{"compound": "Föppl-structure lithium peroxide", "experiment": "formation enthalpy -633 kJ/mol for Li2O2 (298 K)", "method": "RPA@r2SCAN", "heat of formation [eV atom⁻¹]": -1.60}